First-principles data

PBEsol+DMFT run on 3R-copper aluminum dioxide finished: maximum PM-phase persistent d-shell moment = 0.000 μ_B, maximum equal-time d-shell moment = 0.364 μ_B
PBEsol+DMFT run on Ba2V2Se2OF2 (I4/mmm), +1.5% uniaxial strain along [100], other dimensions held (remark: not the ground state) finished: maximum PM-phase persistent d-shell moment = 2.918 μ_B, maximum equal-time d-shell moment = 3.018 μ_B
PBEsol+DMFT run on manganese palladium oxide (MnPdO4) (P-1) finished: maximum PM-phase persistent d-shell moment = 2.939 μ_B, maximum equal-time d-shell moment = 3.141 μ_B
PBEsol+DMFT run on SnGeTiO6 (P312), cell parameters taken from SnGeSiO6 finished: maximum PM-phase persistent d-shell moment = 0.008 μ_B, maximum equal-time d-shell moment = 1.165 μ_B
PBEsol+DMFT run on PdNi4Zn5 (P4/mmm) finished: maximum PM-phase persistent d-shell moment = 0.058 μ_B, maximum equal-time d-shell moment = 0.898 μ_B, m*/m_band = 1.232
PBEsol+DMFT run on NiAs-type niobium(II) sulfide (P6_3/mmc) finished: maximum PM-phase persistent d-shell moment = 0.123 μ_B, maximum equal-time d-shell moment = 1.693 μ_B, m*/m_band = 1.124
PBEsol+DMFT run on Zr2VMo2 (R-3m) finished: maximum PM-phase persistent d-shell moment = 0.373 μ_B, maximum equal-time d-shell moment = 1.967 μ_B, m*/m_band = 1.158
PBEsol+DMFT run on Ti3VC2P2 (P3m1) finished: maximum PM-phase persistent d-shell moment = 0.173 μ_B, maximum equal-time d-shell moment = 1.787 μ_B, m*/m_band = 1.144
PBEsol+DMFT run on hafnium vanadium carbide (Hf3VC4) (Pmmm) finished: maximum PM-phase persistent d-shell moment = 0.155 μ_B, maximum equal-time d-shell moment = 1.739 μ_B, m*/m_band = 1.113
PBEsol+DMFT run on Mn2CoGe (F-43m), -1.5% uniaxial strain along [001] finished: maximum PM-phase persistent d-shell moment = 3.315 μ_B, maximum equal-time d-shell moment = 3.521 μ_B
PBEsol+DMFT run on intermetallic NbZn (P2_1/m) finished: maximum PM-phase persistent d-shell moment = 0.093 μ_B, maximum equal-time d-shell moment = 1.764 μ_B, m*/m_band = 1.115
PBEsol+DMFT run on calcium indium chromium fluoride (CaInCrF6) (P312), cell parameters taken from CaInVF6 finished: maximum PM-phase persistent d-shell moment = 2.938 μ_B, maximum equal-time d-shell moment = 3.019 μ_B
PBEsol+DMFT run on Co5As (Cmmm) finished: maximum PM-phase persistent d-shell moment = 0.625 μ_B, maximum equal-time d-shell moment = 1.552 μ_B, m*/m_band = 1.943
PBEsol+DMFT run on NiGe3Se2Te2 (Cm) finished: maximum PM-phase persistent d-shell moment = 0.386 μ_B, maximum equal-time d-shell moment = 1.026 μ_B, m*/m_band = 1.556
PBEsol+DMFT run on iridium palladium silicide (IrPdSi) (F-43m) finished: maximum PM-phase persistent d-shell moment = 0.012 μ_B, maximum equal-time d-shell moment = 0.784 μ_B, m*/m_band = 1.010
PBEsol+DMFT run on inverse Heusler Fe2CoGe finished: maximum PM-phase persistent d-shell moment = 2.491 μ_B, maximum equal-time d-shell moment = 2.708 μ_B
PBEsol+DMFT run on Ti2WIn (P4/mmm), +1% uniaxial strain along [110] finished: maximum PM-phase persistent d-shell moment = 0.060 μ_B, maximum equal-time d-shell moment = 1.613 μ_B, m*/m_band = 1.115
PBEsol+DMFT run on NiAg4Sn (C2/m) finished: maximum PM-phase persistent d-shell moment = 0.160 μ_B, maximum equal-time d-shell moment = 0.950 μ_B, m*/m_band = 1.375
PBEsol+DMFT run on V2SiSb3 (P-4m2) finished: maximum PM-phase persistent d-shell moment = 0.484 μ_B, maximum equal-time d-shell moment = 1.966 μ_B, m*/m_band = 1.417
PBEsol+DMFT run on cubic perovskite BaNbO3, pressurized to 15 GPa finished: maximum PM-phase persistent d-shell moment = 0.148 μ_B, maximum equal-time d-shell moment = 1.477 μ_B, m*/m_band = 1.194
PBEsol+DMFT run on intermetallic CoAl5 (I4/mcm) finished: maximum PM-phase persistent d-shell moment = 0.026 μ_B, maximum equal-time d-shell moment = 1.321 μ_B, m*/m_band = 1.062
PBEsol+DMFT run on titanium vanadium tungsten nitride (TiVW2N2) (Imm2) finished: maximum PM-phase persistent d-shell moment = 0.154 μ_B, maximum equal-time d-shell moment = 1.780 μ_B, m*/m_band = 1.138
PBEsol+DMFT run on copper zinc oxide (Cu2Zn3O5) (R3m) finished: maximum PM-phase persistent d-shell moment = 0.945 μ_B, maximum equal-time d-shell moment = 0.976 μ_B
PBEsol+DMFT run on intermetallic BaMn2Bi2 (I4/mmm), pressurized to 1 GPa finished: maximum PM-phase persistent d-shell moment = 4.701 μ_B, maximum equal-time d-shell moment = 4.735 μ_B
PBEsol+DMFT run on intermetallic PdAu (P-3m1) finished: maximum PM-phase persistent d-shell moment = 0.075 μ_B, maximum equal-time d-shell moment = 0.644 μ_B, m*/m_band = 1.122
PBEsol+DMFT run on palladium gold germanide (Pd4Au4Ge) (I4/mmm) finished: maximum PM-phase persistent d-shell moment = 0.014 μ_B, maximum equal-time d-shell moment = 0.661 μ_B, m*/m_band = 1.031
PBEsol+DMFT run on La2Rh4FeNiB2 (I4/mmm) finished: maximum PM-phase persistent d-shell moment = 2.034 μ_B, maximum equal-time d-shell moment = 2.376 μ_B
PBEsol+DMFT run on MAX-phase V2GaN finished: maximum PM-phase persistent d-shell moment = 0.216 μ_B, maximum equal-time d-shell moment = 1.842 μ_B, m*/m_band = 1.328
PBEsol+DMFT run on MoP2 (molybdenum diphosphide) (Cmc2_1) finished: maximum PM-phase persistent d-shell moment = 0.064 μ_B, maximum equal-time d-shell moment = 1.705 μ_B, m*/m_band = 1.081
PBEsol+DMFT run on intermetallic MoFe2Rh (I4/mmm) finished: maximum PM-phase persistent d-shell moment = 0.685 μ_B, maximum equal-time d-shell moment = 1.971 μ_B, m*/m_band = 1.731
PBEsol+DMFT run on lithium cobalt phosphide (LiCo6P4) (P-6m2) finished: maximum PM-phase persistent d-shell moment = 0.169 μ_B, maximum equal-time d-shell moment = 1.371 μ_B, m*/m_band = 1.348
PBEsol+DMFT run on intermetallic Nb5Al (Cmmm) finished: maximum PM-phase persistent d-shell moment = 0.137 μ_B, maximum equal-time d-shell moment = 1.754 μ_B, m*/m_band = 1.110